Relaxed structures from a DFT study of these cases:
- an N vacancy with added H near the interface of Si2N2O on Si(001)
- an N vacancy near the interface of Si2N2O on Si(001)

They can include metastable forms and reference structures, such as a clean host or a free molecule. Learned potentials proposed many of the starting structures, and made any amorphous part.

A periodic cell (H9N49O25Si161, charge +1, net moment 1 μB), relaxed in HSE06:
244
Lattice="11.5491 0 0 0 11.5491 0 -0.0578 0.2343 28.0609" pbc="T T T"
O 7.363 7.527 0.091
N 11.322 0.233 0.175
N 3.506 3.334 0.384
Si 9.502 3.912 0.734
Si 6.543 11.497 0.681
Si 1.378 0.334 0.901
Si 5.105 3.699 0.947
Si 5.904 7.643 0.871
Si 1.361 7.766 0.919
Si 9.7 0.099 0.99
Si 10.476 7.803 1.012
Si 2.081 4.02 1.164
Si 1.889 9.806 2.045
Si 5.816 1.808 2.124
Si 9.624 5.865 2.097
Si 5.961 9.653 2.104
Si 5.594 5.716 2.192
Si 9.525 2.058 2.257
Si 9.753 9.674 2.259
Si 1.669 2.079 2.424
Si 1.921 5.982 2.377
Si 3.891 9.751 3.377
Si 3.804 1.906 3.491
Si 7.644 5.805 3.458
Si 7.626 1.981 3.603
Si 11.473 5.766 3.607
Si 7.782 9.61 3.575
Si 0.088 9.738 3.622
Si 3.829 5.925 3.694
Si 11.355 2.033 3.752
Si 3.828 3.872 4.868
Si 7.666 3.927 4.906
Si 7.675 7.694 4.916
Si 11.524 7.755 4.92
Si 3.857 7.891 4.916
Si 3.818 11.581 4.886
Si 7.693 11.569 4.914
Si 11.505 0.062 5.015
Si 11.469 3.937 5.057
Si 1.916 0.054 6.297
Si 1.922 3.88 6.272
Si 5.734 3.921 6.252
Si 9.533 3.92 6.344
Si 9.594 7.732 6.299
Si 1.914 7.77 6.272
Si 5.757 7.787 6.297
Si 5.745 11.59 6.25
Si 9.572 11.574 6.335
Si 1.91 1.978 7.649
Si 5.745 1.984 7.6
Si 1.925 5.812 7.612
Si 5.72 5.827 7.634
Si 9.571 1.971 7.663
Si 9.571 5.824 7.694
Si 1.885 9.68 7.655
Si 5.747 9.705 7.659
Si 9.564 9.655 7.684
Si 3.833 1.998 8.988
Si 7.64 1.964 8.997
Si 11.517 1.976 8.994
Si -0.005 5.78 8.983
Si 3.808 5.798 9.011
Si 7.63 5.812 9.027
Si 3.814 9.691 9.016
Si 7.641 9.691 9.046
Si 11.515 9.665 9.019
Si -0.016 7.7 10.325
Si 3.808 7.733 10.33
Si 3.819 0.1 10.36
Si 3.799 3.879 10.405
Si 7.634 3.858 10.38
Si 11.525 3.874 10.392
Si 7.622 7.744 10.361
Si 7.638 11.628 10.4
Si 11.512 11.615 10.359
Si 9.591 7.702 11.639
Si 1.894 0.135 11.715
Si 9.571 3.85 11.727
Si 1.899 7.727 11.691
Si 5.698 7.695 11.712
Si 9.59 11.612 11.719
Si 5.719 3.832 11.768
Si 1.879 3.875 11.805
Si 5.706 11.635 11.767
Si 1.89 9.711 12.947
Si 9.528 5.806 13.02
Si 5.662 9.644 13.001
Si 9.609 9.625 12.967
Si 9.607 1.947 13.145
Si 1.908 5.843 13.114
Si 5.741 5.761 13.082
Si 1.865 1.967 13.244
Si 5.69 1.966 13.241
Si 7.638 9.532 14.214
Si 11.446 5.931 14.339
Si 0.002 9.806 14.292
Si 3.732 9.656 14.362
Si 7.698 1.924 14.518
Si 3.857 5.738 14.482
Si 7.65 5.754 14.456
Si 11.465 2.015 14.633
Si 3.761 1.914 14.695
Si 11.44 7.928 15.604
Si 7.603 11.361 15.6
Si 3.811 7.732 15.698
Si 7.563 7.731 15.727
Si 11.494 4.131 15.805
Si 7.786 3.877 15.896
Si 11.39 11.513 15.919
Si 3.792 3.923 16.047
Si 3.729 11.386 15.955
Si 1.794 7.29 16.715
Si 9.518 8.227 16.884
Si 5.802 10.685 16.927
Si 5.639 8.176 17.079
Si 9.336 11.149 17.14
Si 5.865 3.648 17.222
Si 9.707 4.418 17.303
Si 1.769 4.454 17.254
Si 1.723 11.243 17.328
O 9.276 1.009 18.019
N 1.672 6.065 17.99
N 9.144 9.611 18.029
O 1.576 9.786 18.19
N 6.053 2.195 18.285
H 10.031 3.375 18.296
Si 9.764 6.604 18.438
O 1.425 3.464 18.516
O 5.29 7.287 18.47
N 6.282 4.692 18.608
N 1.925 0.761 18.65
Si 6.12 0.505 18.755
N 8.31 7.203 19.156
Si 5.506 5.973 19.427
Si 8.837 1.483 19.493
Si 1.724 2.244 19.5
Si 6.628 3.274 19.506
H 3.068 7.919 19.515
Si 8.374 8.907 19.47
Si 1.105 6.443 19.576
N 11.093 7.112 19.556
N 4.817 11.204 19.656
Si 3.276 0.36 19.761
Si 1.383 9.545 19.797
N 7.476 0.512 19.893
N 3.367 2.067 20.044
N 8.23 3.04 19.968
N 4.101 5.163 20.017
H 7.943 6.728 19.972
O 6.889 9.427 19.97
N 2.279 7.935 20.172
O 10.124 1.213 20.449
N 2.369 10.68 20.644
Si 4.12 3.437 20.702
Si 11.011 8.471 20.658
N 1.333 5.356 20.817
O 6.29 6.465 20.822
Si 5.573 10.046 20.776
O 5.713 3.162 20.858
N 9.41 8.959 20.867
N 0.803 2.527 20.994
Si 2.998 5.503 21.262
N 4.792 8.609 21.435
Si 7.502 0.378 21.609
Si 10.826 2.115 21.613
Si 8.416 3.298 21.683
O 10.026 3.539 21.788
Si 1.343 3.929 21.837
N 3.057 3.924 21.905
Si 3.178 8.183 21.867
N 6.051 11.159 22.021
H 7.674 4.47 22.12
Si 5.981 7.449 22.1
O 0.07 8.186 22.154
Si 2.404 10.825 22.323
N 8.735 11.029 22.334
Si 8.781 9.348 22.427
N 8.04 1.807 22.5
N 3.08 6.63 22.517
O 3.626 0.217 22.667
N 7.288 8.453 22.673
O 1.068 11.443 22.918
N 2.623 9.297 23.001
Si 5.131 0.359 23.229
N 10.752 1.467 23.228
Si 9.142 0.757 23.423
N 5.16 2.068 23.391
H 6.044 2.551 23.464
N 0.815 4.3 23.462
N 5.41 6.42 23.468
H 7.021 8.66 23.636
Si 11.141 8.087 23.725
Si 0.807 1.141 23.923
O 7.955 6.064 23.874
N 10.542 6.528 23.946
N 9.803 9.175 23.866
N 2.198 2.173 23.972
Si 3.8 6.005 24.006
Si 3.872 2.636 24.325
Si 11.324 5.131 24.448
N 3.506 4.352 24.453
Si 6.541 5.98 24.631
Si 1.898 3.729 24.706
Si 2.21 9.375 24.675
Si 9.218 5.963 24.833
N 0.907 8.221 24.834
N 5.38 11.387 24.819
N 8.53 11.589 24.902
N 9.886 4.382 25.031
H 1.778 10.709 24.969
H 5.245 10.432 25.118
O 6.549 4.49 25.253
Si 9.24 10.062 25.25
N 3.227 6.822 25.409
O 0.574 0.753 25.475
O 6.453 7.142 25.77
O 3.466 9.32 25.759
N 0.704 5.537 25.879
Si 1.532 6.996 25.882
N 4.127 2.1 25.984
O 8.116 9.19 26.048
Si 5.416 0.996 26.083
N 6.866 1.967 26.146
O 8.921 6.697 26.248
N 9.793 1.757 26.324
O 10.433 10.512 26.261
Si 8.26 0.993 26.38
N 1.645 3.261 26.356
Si 9.765 3.452 26.457
Si 10.977 0.499 26.555
Si 6.881 3.63 26.619
Si 7.718 7.731 26.602
Si 3.557 7.965 26.671
Si 2.943 2.445 27.171
Si 0.804 4.431 27.282
N 8.377 3.893 27.375
N 1.994 7.685 27.396
O 5.454 11.673 27.463
O 5.788 4.222 27.604
N 10.791 3.999 27.703
O 4.722 8.024 27.743
H 10.017 8.178 27.66
O 2.401 1.024 27.798
N 8.143 0.294 28.005

A periodic cell (H8N50O25Si161), relaxed in r2SCAN:
244
Lattice="11.5491 0 0 0 11.5491 0 -0.0578 0.2343 28.0609" pbc="T T T"
O 7.37 7.479 0.117
N 11.336 0.22 0.159
N 3.509 3.353 0.372
Si 9.498 3.89 0.723
Si 6.54 11.478 0.672
Si 5.888 7.663 0.842
Si 1.383 0.345 0.899
Si 5.113 3.71 0.926
Si 1.382 7.804 0.885
Si 9.712 0.092 0.986
Si 10.486 7.815 0.986
Si 2.079 4.033 1.158
Si 5.806 1.813 2.106
Si 9.617 5.873 2.066
Si 5.958 9.655 2.108
Si 1.891 9.827 2.053
Si 5.569 5.737 2.165
Si 9.52 2.055 2.26
Si 9.756 9.675 2.258
Si 1.658 2.097 2.422
Si 1.911 6.007 2.352
Si 7.63 5.831 3.433
Si 3.887 9.771 3.384
Si 3.793 1.922 3.486
Si 7.612 1.992 3.597
Si 11.46 5.794 3.595
Si 7.78 9.629 3.579
Si 0.081 9.762 3.631
Si 3.811 5.943 3.679
Si 11.345 2.056 3.757
Si 7.676 0.041 4.926
Si 3.805 0.057 4.894
Si 3.804 3.894 4.861
Si 7.644 3.954 4.893
Si 7.66 7.712 4.917
Si 11.508 7.778 4.926
Si 3.839 7.908 4.91
Si 11.485 0.089 5.03
Si 11.448 3.969 5.058
Si 5.707 3.95 6.243
Si 1.901 0.085 6.308
Si 5.728 0.074 6.268
Si 1.902 3.911 6.276
Si 1.899 7.799 6.275
Si 5.734 7.818 6.293
Si 9.575 7.762 6.311
Si 9.549 0.063 6.357
Si 9.507 3.96 6.352
Si 5.718 2.029 7.616
Si 1.903 5.845 7.619
Si 5.674 5.858 7.623
Si 1.887 2.013 7.662
Si 9.536 2.017 7.689
Si 9.542 5.863 7.718
Si 1.865 9.709 7.665
Si 5.717 9.732 7.668
Si 9.536 9.687 7.704
Si 3.807 2.041 9.011
Si 7.599 2.03 9.035
Si 11.494 2.018 9.012
Si -0.018 5.822 9.001
Si 3.777 5.84 9.028
Si 7.566 5.864 9.02
Si 3.788 9.728 9.037
Si 11.495 9.7 9.034
Si 7.603 9.728 9.065
Si 3.787 0.141 10.384
Si 7.58 0.124 10.415
Si 11.489 0.103 10.374
Si 3.758 3.928 10.433
Si 11.51 3.919 10.416
Si 7.575 3.951 10.411
Si 11.521 7.741 10.353
Si 3.773 7.773 10.359
Si 7.545 7.775 10.377
Si 9.534 7.702 11.601
Si 9.544 0.103 11.702
Si 1.867 0.178 11.746
Si 9.538 3.954 11.72
Si 1.885 7.789 11.749
Si 5.657 0.133 11.817
Si 5.658 3.919 11.821
Si 5.634 7.778 11.78
Si 1.853 3.913 11.861
Si 9.499 9.619 12.882
Si 1.858 9.782 13.019
Si 9.531 2.033 13.068
Si 9.55 5.88 13.085
Si 5.555 9.723 13.115
Si 5.675 5.849 13.165
Si 1.885 5.893 13.166
Si 1.829 1.993 13.302
Si 5.631 2.033 13.273
Si 7.595 9.542 14.223
Si 11.406 9.793 14.183
Si 7.664 1.961 14.493
Si 7.638 5.777 14.47
Si 11.469 6.039 14.456
Si 11.343 2.096 14.559
Si 3.794 5.848 14.599
Si 3.629 9.812 14.565
Si 3.739 1.986 14.79
Si 7.581 11.398 15.567
Si 7.592 7.733 15.741
Si -0.004 8.081 15.729
Si 11.066 11.539 15.671
Si -0.032 4.168 15.848
Si 3.713 7.859 15.845
Si 7.8 3.884 15.894
Si 3.794 3.997 16.139
Si 3.923 11.559 16.223
N 0.883 11.432 16.623
Si 9.556 8.217 16.91
Si 5.93 10.622 16.95
Si 5.665 8.133 17.092
Si 9.249 11.131 17.119
Si 5.912 3.608 17.245
Si 9.713 4.402 17.318
Si 1.778 4.61 17.348
Si 1.82 7.864 17.269
N 3.158 0.278 17.803
Si 1.5 0.632 17.869
O 9.342 0.987 18.028
N 1.661 6.229 18.046
N 9.078 9.59 18.023
N 6.16 2.114 18.267
H 10.03 3.334 18.293
Si 9.783 6.552 18.456
O 5.35 7.21 18.456
O 1.468 3.612 18.625
N 6.327 4.625 18.646
Si 6.31 0.417 18.763
N 8.287 7.136 19.102
Si 5.518 5.91 19.434
Si 1.739 9.258 19.433
Si 3.564 0.274 19.48
Si 8.925 1.452 19.517
Si 6.655 3.194 19.523
Si 8.35 8.834 19.467
Si 1.581 2.291 19.56
Si 1.134 6.473 19.704
N 11.037 6.955 19.658
N 5.069 11.185 19.727
N 7.624 0.425 19.923
N 3.26 1.957 19.906
H 7.935 6.662 19.929
O 0.171 9.528 19.85
N 8.249 2.984 20.026
N 4.109 5.072 19.979
O 6.885 9.324 19.982
N 2.194 7.823 20.316
N 2.474 10.672 20.254
O 10.201 1.215 20.481
Si 4.069 3.319 20.608
Si 10.907 8.362 20.666
O 5.652 2.987 20.803
O 6.279 6.402 20.847
Si 5.637 9.971 20.837
N 1.363 5.315 20.878
N 9.311 8.81 20.907
N 0.778 2.551 21.078
Si 3.049 5.436 21.258
N 4.792 8.562 21.466
Si 7.58 0.297 21.637
Si 10.822 2.107 21.693
Si 8.402 3.24 21.741
Si 3.131 8.088 21.774
O 10.001 3.519 21.894
N 3.084 3.826 21.874
Si 1.368 3.931 21.885
Si 2.417 10.809 22.003
Si 5.964 7.402 22.12
O 0.017 8.18 22.144
N 6.152 11.066 22.088
H 7.584 4.368 22.166
N 8.825 10.956 22.354
O 3.682 11.691 22.433
N 8.074 1.733 22.544
N 3.119 6.559 22.531
Si 8.765 9.27 22.464
N 7.255 8.419 22.725
O 1.131 11.506 22.664
N 2.557 9.311 22.798
Si 5.119 0.292 23.174
N 10.782 1.408 23.28
N 5.189 1.997 23.377
H 6.087 2.463 23.406
Si 9.179 0.682 23.46
N 0.856 4.261 23.521
N 5.429 6.361 23.491
H 6.908 8.719 23.639
Si 11.149 8.045 23.709
Si 0.871 1.036 23.867
O 7.984 6.02 23.886
N 10.573 6.478 23.944
N 9.789 9.092 23.912
N 2.259 2.075 23.979
Si 3.82 5.952 24.017
Si 3.932 2.591 24.316
N 3.536 4.287 24.443
Si 11.365 5.109 24.498
Si 2.235 9.374 24.482
Si 6.564 5.915 24.634
Si 1.944 3.622 24.692
Si 9.25 5.922 24.839
N 0.966 8.203 24.758
H 1.839 10.713 24.799
N 5.277 11.342 24.794
N 8.523 11.509 24.922
N 9.92 4.339 25.047
H 5.117 10.39 25.095
O 6.571 4.405 25.219
Si 9.236 9.985 25.281
O 0.603 0.649 25.433
N 3.245 6.744 25.443
O 3.502 9.267 25.566
O 6.467 7.039 25.814
Si 1.548 7.013 25.88
N 4.155 2.088 25.998
N 0.653 5.6 25.96
Si 5.406 0.938 26.065
N 6.869 1.901 26.136
O 8.099 9.14 26.092
N 9.809 1.699 26.301
O 8.953 6.653 26.264
O 10.44 10.452 26.282
Si 8.268 0.939 26.374
N 1.643 3.256 26.35
Si 11.003 0.443 26.529
Si 9.785 3.394 26.456
Si 6.886 3.568 26.6
Si 7.729 7.665 26.624
Si 3.586 7.991 26.597
Si 2.96 2.45 27.165
Si 0.8 4.434 27.285
N 8.382 3.832 27.364
N 2.023 7.777 27.361
O 5.46 11.607 27.445
O 5.803 4.203 27.579
H 10.01 8.211 27.643
N 10.802 3.938 27.717
O 4.756 8.126 27.672
O 2.417 1.029 27.802
N 8.149 0.27 28.013
